CoAgCu2Al6 (P3m1)
functional: PET-OMat-S (machine-learned potential)
Voigt–Reuss–Hill shear modulus: 57.12 GPa
Young's modulus E in the Hill approximation: 145.5 GPa
C11: 180.0 GPa
C12: 81.49 GPa
C13: 52.02 GPa
C33: 233.5 GPa